| compound | space group | method | formation energy [eV/atom] |
|---|---|---|---|
| FeCo₄Al₃ | P4/mmm | r2SCAN | -0.45 |
| Mn₂FeTaO₆ | R3 | r²SCAN+U | -2.37 |